Simulation summary

r²SCAN run on melt-quenched amorphous InGaZnO₄ (quench rate 3 K/ps), O atom (bonded to 1 In, 1 Ga and 2 Zn; 3.16 Å from the defect) at an O vacancy (charge 0; the missing O was bonded to 2 In, 1 Ga and 1 Zn; nearest metals Ga at 1.5 Å, Zn at 1.8 Å, In at 2.0 Å, In at 2.5 Å and Zn at 3.3 Å) (remark: not checked against measurements; a learned potential made the glass; with the core hole its sign may differ) finished: O 1s XPS binding energy shift (initial-state approximation) referenced to the mean of all O sites in the defect-free film = -0.23 eV, O 1s binding energy shift in the initial-state approximation, relative to the same atom without the defect = -0.10 eV
r²SCAN run on amorphous Ga-Zn-O with Ga:Zn = 1:5, O atom (bonded to 2 Ga and 1 Zn; 3.29 Å from the defect) at interstitial H (charge -1; as H on metal; nearest metals Zn at 1.7 Å, Zn at 2.0 Å, Zn at 2.2 Å, Zn at 3.0 Å and Ga at 3.2 Å) (remark: not checked against measurements; a learned potential made the glass; usually not the lowest form at this charge; without the cell's charged background, about 0.2 eV higher per unit of positive charge; with the core hole its sign may differ) finished: O 1s XPS binding energy shift (initial-state approximation) referenced to the mean of all O sites in the defect-free film = 0.12 eV, O 1s binding energy shift in the initial-state approximation, relative to the same atom without the defect = -0.06 eV
r²SCAN run on amorphous 10:1:1 indium-gallium-zinc oxide, O atom (bonded to 4 In; 2.64 Å from the defect) at interstitial H (charge -1; as H on metal; nearest metals In at 1.8 Å, In at 1.8 Å, In at 3.2 Å, In at 3.3 Å and In at 3.5 Å) (remark: not checked against measurements; a learned potential made the glass; usually not the lowest form at this charge; includes a lasting rearrangement of the glass; without the cell's charged background, about 0.2 eV higher per unit of positive charge; with the core hole its sign may differ) finished: O 1s XPS binding energy shift (initial-state approximation) referenced to the mean of all O sites in the defect-free film = -0.53 eV, O 1s binding energy shift in the initial-state approximation, relative to the same atom without the defect = -0.55 eV
r²SCAN run on amorphous 2:3:1 indium-gallium-zinc oxide, O atom (bonded to 1 In, 1 Ga and 1 Zn; 2.84 Å from the defect) at an O vacancy holding one H (charge -1; as H on metal; the missing O was bonded to 2 In, 1 Ga and 1 Zn; nearest metals In at 1.5 Å, In at 1.8 Å, In at 2.6 Å, In at 2.8 Å and Ga at 3.4 Å) (remark: not checked against measurements; a learned potential made the glass; metals trap two of the electrons, and in HSE06 such forms are almost never as stable as charge +1; without the cell's charged background, about 0.2 eV higher per unit of positive charge; with the core hole its sign may differ) finished: O 1s XPS binding energy shift (initial-state approximation) referenced to the mean of all O sites in the defect-free film = -0.05 eV, O 1s binding energy shift in the initial-state approximation, relative to the same atom without the defect = -0.07 eV
r²SCAN run on amorphous 5:1:3 indium-gallium-zinc oxide, O atom (bonded to 3 In; 2.77 Å from the defect) at an O vacancy holding two H (charge +2; as one H on metal and a hydroxyl; the missing O was bonded to 3 In and 1 Zn; nearest metals In at 2.0 Å, In at 2.5 Å, In at 2.6 Å, Zn at 2.6 Å and In at 3.6 Å) (remark: not checked against measurements; a learned potential made the glass; without the cell's charged background, about 0.2 eV higher per unit of positive charge; with the core hole its sign may differ) finished: O 1s XPS binding energy shift (initial-state approximation) referenced to the mean of all O sites in the defect-free film = -0.18 eV, O 1s binding energy shift in the initial-state approximation, relative to the same atom without the defect = 0.20 eV
r²SCAN run on amorphous Ga-Zn oxide (Ga:Zn = 1:1), O atom (bonded to 3 Ga; 2.86 Å from the defect) at interstitial H (charge +1; as a hydroxyl; nearest metals Ga at 2.2 Å, Zn at 2.4 Å, Zn at 2.5 Å, Zn at 2.6 Å and Ga at 2.7 Å) (remark: not checked against measurements; a learned potential made the glass; without the cell's charged background, about 0.2 eV higher per unit of positive charge; with the core hole its sign may differ) finished: O 1s XPS binding energy shift (initial-state approximation) referenced to the mean of all O sites in the defect-free film = 0.54 eV, O 1s binding energy shift in the initial-state approximation, relative to the same atom without the defect = 0.21 eV
r²SCAN run on amorphous In-Ga-Zn oxide (In:Ga:Zn = 3:1:2), O atom (bonded to 2 In and 1 Ga; 3.46 Å from the defect) at an O vacancy (charge 0; the missing O was bonded to 2 In and 1 Ga; nearest metals In at 1.7 Å, In at 2.3 Å, Ga at 2.4 Å, Ga at 3.1 Å and Zn at 3.5 Å) (remark: not checked against measurements; a learned potential made the glass; it may ionize in a larger cell; with the core hole its sign may differ) finished: O 1s XPS binding energy shift (initial-state approximation) referenced to the mean of all O sites in the defect-free film = -0.05 eV, O 1s binding energy shift in the initial-state approximation, relative to the same atom without the defect = -0.12 eV
r²SCAN run on amorphous 4:1:1 indium-gallium-zinc oxide, O atom (bonded to 4 In; 3.38 Å from the defect) at interstitial H (charge -1; as H on metal; nearest metals In at 1.8 Å, In at 1.9 Å, Zn at 3.1 Å, In at 3.3 Å and Ga at 3.3 Å) (remark: not checked against measurements; a learned potential made the glass; usually not the lowest form at this charge; without the cell's charged background, about 0.2 eV higher per unit of positive charge; with the core hole its sign may differ) finished: O 1s XPS binding energy shift (initial-state approximation) referenced to the mean of all O sites in the defect-free film = -0.31 eV, O 1s binding energy shift in the initial-state approximation, relative to the same atom without the defect = 0.04 eV
r²SCAN run on amorphous In₂O₃, O atom (bonded to 3 In; 3.03 Å from the defect) at interstitial H (charge +1; as a hydroxyl; nearest metals In at 2.6 Å, In at 2.6 Å, In at 2.9 Å, In at 3.0 Å and In at 3.2 Å) (remark: not checked against measurements; a learned potential made the glass; without the cell's charged background, about 0.2 eV higher per unit of positive charge; with the core hole its sign may differ) finished: O 1s XPS binding energy shift (initial-state approximation) referenced to the mean of all O sites in the defect-free film = 0.00 eV, O 1s binding energy shift in the initial-state approximation, relative to the same atom without the defect = 0.09 eV
r²SCAN run on amorphous 1:4:1 indium-gallium-zinc oxide, O atom (neighbours Ga at 1.78 Å (which has 4 O), Ga at 1.79 Å (4 O); 2.95 Å from the defect) at an O vacancy holding one H (charge -1; as H on metal; the missing O was bonded to 3 Ga; nearest metals Ga at 1.5 Å, Ga at 1.6 Å, Ga at 2.1 Å, Ga at 2.7 Å and Ga at 3.4 Å) (remark: not checked against measurements; a learned potential made the glass; metals trap two of the electrons, and in HSE06 such forms are almost never as stable as charge +1; without the cell's charged background, about 0.2 eV higher per unit of positive charge; with the core hole its sign may differ) finished: O 1s XPS binding energy shift (initial-state approximation) referenced to the mean of all O sites in the defect-free film = -0.74 eV, O 1s binding energy shift in the initial-state approximation, relative to the same atom without the defect = -1.25 eV
r²SCAN run on amorphous 2:1:3 indium-gallium-zinc oxide, O atom (bonded to 1 In, 1 Ga and 1 Zn; 2.82 Å from the defect) at an O vacancy holding one H (charge -1; as H on metal; the missing O was bonded to 2 In, 1 Ga and 1 Zn; nearest metals In at 2.1 Å, Zn at 2.1 Å, Ga at 2.1 Å, In at 2.2 Å and Zn at 3.3 Å) (remark: not checked against measurements; a learned potential made the glass; metals trap two of the electrons, and in HSE06 such forms are almost never as stable as charge +1; includes a lasting rearrangement of the glass; without the cell's charged background, about 0.2 eV higher per unit of positive charge; with the core hole its sign may differ) finished: O 1s XPS binding energy shift (initial-state approximation) referenced to the mean of all O sites in the defect-free film = 0.10 eV, O 1s binding energy shift in the initial-state approximation, relative to the same atom without the defect = -0.06 eV
r²SCAN run on amorphous 1:3:6 indium-gallium-zinc oxide, O atom (bonded to 2 In, 1 Ga and 1 Zn; 3.18 Å from the defect) at interstitial H (charge -1; as a hydroxyl; nearest metals Ga at 2.3 Å, Zn at 2.4 Å, Zn at 2.7 Å, Zn at 2.8 Å and In at 3.0 Å) (remark: not checked against measurements; a learned potential made the glass; metals trap two of the electrons, and in HSE06 such forms are almost never as stable as charge +1; without the cell's charged background, about 0.2 eV higher per unit of positive charge; with the core hole its sign may differ) finished: O 1s XPS binding energy shift (initial-state approximation) referenced to the mean of all O sites in the defect-free film = 0.40 eV, O 1s binding energy shift in the initial-state approximation, relative to the same atom without the defect = 0.13 eV
r²SCAN run on amorphous 1:1:2 indium-gallium-zinc oxide, O atom (bonded to 1 In, 1 Ga and 1 Zn; 2.84 Å from the defect) at interstitial H (charge -1; as a hydroxyl; nearest metals Zn at 2.3 Å, Zn at 2.3 Å, Ga at 2.5 Å, Ga at 2.8 Å and In at 3.0 Å) (remark: not checked against measurements; a learned potential made the glass; metals trap two of the electrons, and in HSE06 such forms are almost never as stable as charge +1; without the cell's charged background, about 0.2 eV higher per unit of positive charge; with the core hole its sign may differ) finished: O 1s XPS binding energy shift (initial-state approximation) referenced to the mean of all O sites in the defect-free film = -0.73 eV, O 1s binding energy shift in the initial-state approximation, relative to the same atom without the defect = -0.47 eV
r²SCAN run on amorphous Ga₂O₃, O atom (bonded to 3 Ga; 3.26 Å from the defect) at an O vacancy (charge 0; the missing O was bonded to 3 Ga; nearest metals Ga at 1.1 Å, Ga at 1.7 Å, Ga at 2.6 Å, Ga at 3.1 Å and Ga at 3.5 Å) (remark: not checked against measurements; a learned potential made the glass; with the core hole its sign may differ) finished: O 1s XPS binding energy shift (initial-state approximation) referenced to the mean of all O sites in the defect-free film = 0.13 eV, O 1s binding energy shift in the initial-state approximation, relative to the same atom without the defect = -0.12 eV
r²SCAN run on amorphous 1:3:2 indium-gallium-zinc oxide, O atom (bonded to 1 In, 1 Ga and 2 Zn; 2.97 Å from the defect) at an O vacancy (charge 0; the missing O was bonded to 1 Ga and 3 Zn; nearest metals Zn at 1.4 Å, Ga at 1.6 Å, Zn at 2.0 Å, Zn at 2.0 Å and Ga at 3.1 Å) (remark: not checked against measurements; a learned potential made the glass; with the core hole its sign may differ) finished: O 1s XPS binding energy shift (initial-state approximation) referenced to the mean of all O sites in the defect-free film = -0.05 eV, O 1s binding energy shift in the initial-state approximation, relative to the same atom without the defect = 0.13 eV
r²SCAN run on amorphous 5:1:6 indium-gallium-zinc oxide, O atom (bonded to 2 In and 1 Ga; 2.99 Å from the defect) at an O vacancy holding one H (charge -1; as H on metal; the missing O was bonded to 1 In, 1 Ga and 1 Zn; nearest metals In at 1.7 Å, In at 2.0 Å, In at 2.3 Å, Zn at 2.3 Å and Zn at 3.7 Å) (remark: not checked against measurements; a learned potential made the glass; the structure isn't a minimum in HSE06; metals trap two of the electrons, and in HSE06 such forms are almost never as stable as charge +1; without the cell's charged background, about 0.2 eV higher per unit of positive charge; with the core hole its sign may differ) finished: O 1s XPS binding energy shift (initial-state approximation) referenced to the mean of all O sites in the defect-free film = -0.17 eV, O 1s binding energy shift in the initial-state approximation, relative to the same atom without the defect = -0.06 eV